First-principles data

When the initial uptake of MoO2Cl2 with no inhibitor on wurtzite CoO(0001) with 5.7 bridging OH per nm² (a model of cobalt's native oxide) versus amorphous HfO2 with 6.7 OH per nm² (precursor at 10 Pa) is calculated with transition-state theory on rev-vdW-DF2//r2SCAN+rVV10 (no better than guessing on published processes) (remark: this method missed its lab check on sticking probabilities; first steps on ideal surfaces, not a film's selectivity; one patch of a glass that a learned potential made; this approach missed its lab check on selectivity; this method nearly closes the oxide's gap; uptake on oxidised Co may be too high), the log₁₀ of the uptake-rate ratio of oxidized Co to HfO2 at 250 °C is 0.0, the log₁₀ of the uptake-rate ratio of oxidized Co to HfO2 at 400 °C is 0.1 and the log₁₀ of the uptake-rate ratio of oxidized Co to HfO2 at 550 °C is 0.4.